First-principles data

| crystal | space group | system | measured | functional | theoretical E_gap [eV] |
|---|---|---|---|---|---|
| Cd2Au4YLa5 | I4mm, No. 107 | at the lattice parameters of La5YAu4Zn2 | - | LDA | 0.00 |
| PtBa2Si | R3m, No. 160 | - | - | HSE06 | 0.00 |
| ordered Mg0.4Cd0.6Se | I-4m2, No. 119 | +0.5% equibiaxial strain in (001) | - | TASK | 2.85 |
| PbMg2S3 | P-3m1, No. 164 | - | - | HSE06 | 1.85 |
| GaIn3N2As2 | Cm, No. 8 | under biaxial strain of +1% in the (010) plane, other dimensions fixed | - | HSE06 | 0.00 |
| TiZrSr2O6 | C2/m, No. 12 | +0.8% equibiaxial strain in (001) | - | rMS-RPBEl | 2.82 |
| TaNb2 | C2/m, No. 12 | +1.5% uniaxial deformation along [100], cell otherwise fixed | - | MS1 | 0.00 |
| Sr2ZnAsBi | P21/m | - | - | M06-SX | 0.67 |
| K2CaH3F | Immm | -1% biaxial strain in the (001) plane | - | HSE06 | 4.44 |
| AlSnSe3 | P-31m | - | - | HSE12s | 0.96 |
| LN-type zinc metastannate | - | +1.5% strain applied along the [1-100] axis | unstrained ZnSnO3 (R3c): band gap 3.4 eV | AK13 | 2.19 |
| B5P4Sb | Imm2, No. 44 | - | - | M06-SX | 1.19 |
| B5N3PAs | Imm2, No. 44 | - | - | HSE06 | 1.31 |
| VCaB4 | P6/mmm, No. 191 | - | - | WC | 0.00 |
| SnAg5 | P-62m, No. 189 | -1% equibiaxial strain in (0001) | - | HSE06 | 0.00 |
| VSSe | P3m1, No. 156 | at the lattice parameters of HfSSe | - | HISS | 0.00 |
| CdNa2I4 | Cmmm, No. 65 | - | - | HSE06 | 3.42 |
| Cd2HgS2Te | P3m1 | - | - | rSCAN | 0.00 |
| ordered Ge0.75Si0.25 | R3m, No. 160 | - | - | GW (G₀W₀@HSE06) | 1.10 |
| Ga2Sc4Ca4O13 | I-42m, No. 121 | - | - | CAM-B3LYP | 8.04 |
| Sn2TiVC4 | P3m1, No. 156 | - | - | optB86b-vdW | 0.00 |
| Mn2CaP2 | I4/mmm, No. 139 | - | - | PBEsol | 0.00 |
| InGa2Zr | P4/mmm, No. 123 | - | - | HSE06 | 0.00 |
| Ga3BN2P2 | P-4m2, No. 115 | at the lattice parameters of Al3BN2P2 | - | r²SCAN | 0.67 |
| Cd3MgSTe3 | Amm2, No. 38 | - | - | HSE06 | 1.46 |
| strontium pyrotantalate (Sr2Ta2O7) | Cmcm, No. 63 | P = 15 GPa | Sr2Ta2O7 (Cmcm) at ambient pressure: band gap 4.6 eV (powder) | HSE06 | 4.23 |
| tellurium disulfide (TeS2) | C2, No. 5 | - | - | rev-vdW-DF2 | 0.93 |
| Al3PtRu2 | Cmmm, No. 65 | - | - | HSE03 | 0.00 |
| Hg3Mg2SeTe4 | R3m, No. 160 | - | - | PBEsol | 0.00 |
| Cu3W2MoTi3Hf3 | Imm2, No. 44 | - | - | AM05 | 0.00 |
| Mo2BaO4 | Imma, No. 74 | - | - | PBEsol+DMFT | 1.02 |
| ZrPS | P4/nmm | - | - | optB86b-vdW | 0.00 |